B3PW91 predicts that NaLi2Sb (R3m) (on the lattice of NaLi2As) has a calculated minimum direct band gap of 1.161 eV.